| crystal | case | functional | remark | Zn 2p XPS binding energy shift vs. the mean over Zn atoms in the defect-free film [eV] |
|---|---|---|---|---|
| am-InGaZnO4 | Zn atom (with a share of the trapped electrons; neighbours O at 1.85, 1.88 and 1.95 Å; nearest metal In at 2.89 Å; 3.29 Å from the defect) at an O vacancy (charge 0; the missing O was bonded to 2 Ga and 1 Zn; nearest metals In at 2.1 Å, Zn at 2.1 Å, Ga at 2.2 Å, Ga at 2.9 Å and In at 3.2 Å) | r2SCAN ΔSCF | not checked against measurements; a learned potential made the glass | 0.40 |